1. Ca2TiO4 (calcium titanium oxide) (space group Pbca, no. 61): HSE06 hybrid DFT (remark: without LO-TO splitting) top zone-centre optical mode 824 cm⁻¹
2. intermetallic Zr2Co2In (space group P4/mbm, no. 127), (201) facet: r2SCAN meta-GGA surface energy γ 1.76 J m⁻²
3. Sc4Ru7Ge6 (scandium ruthenium germanide) (space group Im-3m, no. 229): r2SCAN meta-GGA atomic volume 15.7 Å3/atom
4. HfMoGe (hafnium molybdenum germanide) (space group Pnma, no. 62): vdW-DF-cx theoretical density 11.44 g/cm³, energy above the convex hull of competing phases -36 meV per atom, electronic density of states at the Fermi level N(EF) 0.42 per eV per atom
5. ScHf3Si4 (scandium hafnium silicide) (space group Pm, no. 6): the Boltzmann equation for a metal (r2SCAN, scaled by Ziman's formula, with PBEsol's spin-orbit correction) r2SCAN Ziman electron-phonon resistivity at 77 K, SOC-corrected where applicable 4.27 μΩ cm
6. intermetallic BaPtGaSn2 (space group I4mm, no. 107), (112) facet: r2SCAN meta-GGA surface energy γ 0.71 J m⁻²
7. Zr4RhSi (zirconium rhodium silicide) (space group I422, no. 97): r2SCAN meta-GGA theoretical density 7.04 g/cm³, energy above the convex hull of competing phases 28 meV per atom, cohesive energy 6.16 eV per atom, electronic density of states at the Fermi level N(EF) 0.74 per eV per atom
8. AuAlO2 (gold aluminum oxide) (space group R-3m, no. 166): HSE06, with r2SCAN's spin-orbit correction computed photodiode band gap 1.77 eV